First-principles data

| compound | symmetry | case | functional | remark | result |
|---|---|---|---|---|---|
| TaNbSe5 | Pmm2 | - | rSCAN | - | average electron effective mass 0.93 m₀ |
| Co3Pt3PdZn | P4mm | - | AM05 | - | calculated band gap Eg 0.00 eV |
| Co₅Ir | Cmmm, #65 | -1% uniaxial strain along [100] | PBEsol | - | distance from cobalt to the furthest atom in its first coordination sphere 2.537 Å; mean transverse strain ε_trans 0.376 % |
| Sn₂KAsBr₂ | P6̄m2, #187 | +3.6% shear strain between [0001] and [11-20] | PET-MAD-S 1.6 (machine-learned potential) | - | lowest q = 0 optical phonon frequency ν_opt (minus sign if imaginary) 43.64 cm-1 |
| LaAgOSe | P3m1 | - | PBEsol | - | lowest q = 0 optical phonon frequency ν_opt (minus sign if imaginary) 46.19 cm-1 |
| Ti₃Ca₂BaO₉ | Cmmm, #65 | on the lattice of BaSr2Ti3O9 | r²SCAN | - | average nearest-neighbor distance ⟨dNN⟩ 2.113 Å; mean Ca-site bond distance (CN = 12) 2.766 Å |
| MoWP₂I₂ | Pmc2₁, #26 | - | r²SCAN+D3(BJ) | - | lattice parameter along the a axis 3.434 Å; b-axis length 12.69 Å; c-axis length 6.181 Å; ρ_calc 7.340 g/cm³; average nearest-neighbor distance ⟨dNN⟩ 2.523 Å; minimum first-shell distance around W 2.419 Å |
| Pt₄ZrHf | F4̄3m, #216 | - | PBEsol | - | density of states within about 0.2 eV of the Fermi energy 0.593 states/eV per atom |
| Pt₆CoNi | P4mm, #99 | - | PBE | not the ground state; doubtful: it includes the strain energy of another functional's geometry | ΔEf -0.05 eV/atom |
| Mo₃WSe₆Te₂ | P3m1, #156 | -2% uniaxial strain along [1-100] | rev-vdW-DF2 | doubtful | average electron effective mass 0.54 m₀ |
| Ge2SbGaTe5 | P3m1 | - | revPBE | - | density of states within about 0.2 eV of the Fermi energy 0.279 states/eV per atom |
| Pt₅Ba | P6/mmm, #191 | -1.5% biaxial strain in the (0001) plane | MACE-MPA-0 (machine-learned potential) | - | volume per atom 19.6 Å^3/atom |